Simulation summary

crystal, space group, method, mean Bader basin volume (Ba) [Å³], mean Bader basin volume (Sr) [Å³], mean Bader basin volume (Ga) [Å³]
orthorhombic Ba-Sr-Ga compound BaSr2Ga4, #71, r2SCAN, 28.9, 24.0, 33.8